Computed values

## Mn3Sr2As2O2 (I4/mmm), (100) facet, 5.8 Å thick film
vdW-DF results
magnetic moment: 1.01 μB per atom

## Ca8As5S (I-4), Va(Ca)[0] center (site 1 of 2), 28-atom supercell
DFT (PBEsol) results
remark: doubtful: this method may have relaxed the cell to another structure than the given one
DOS within ~0.4 eV of EF: 0.413 states/eV per atom